DFT results

Formula & Method & Remark & Result \\
\hline
NaYS$_2$(10$\bar{1}$4) grown on GaAs(110), fit 4 & r2SCAN+rVV10 & - & work of separation W$_{sep}$ 0.530 J m⁻²; closest atomic contact across the interface 2.48 angstrom; interface dipole potential -0.913 eV \\
Na(110)/polar orthorhombic hafnia-structured ZrO$_2$(100) stack & r2SCAN+rVV10 & this method failed a lab check: a work of adhesion's change between two substrates & work of separation W$_{sep}$ 0.890 J m⁻²; W$_{ad}$ (capped at 2γ_metal) 0.526 J m⁻²; wetting angle 0 degrees \\